First-principles data

With RPBE//r²SCAN+rVV10, we obtain for the reaction C2H5S* → C2H5* + S* at a full inhibitor layer of ethanethiol (bound by EtSH → C2H5S* + ½ H2; 5.9 per nm²) on bare Mo(110) slab (cell footprint 1.54 nm²) (remark: r2SCAN+rVV10 missed its lab check on layers' densities and losses; the products may lie far above their lowest places) an energy change of reaction, with the products still adsorbed of 0.74 eV.
Calculations on the reaction TiCl4 → TiCl3* + Cl* at a full inhibitor layer of bis(dimethylamino)dimethylsilane (bound by SiMe2(NMe2)2 → SiC6H17N2* + ½ H2; 1.9 per nm²) on bare Ru(0001) slab (cell footprint 1.57 nm²) with rev-vdW-DF2//r²SCAN+rVV10 (remark: not checked against measurements; the inhibitors move aside, over an unknown barrier) yield a reaction energy to the adsorbed products, relative to the separated reactants of -1.58 eV.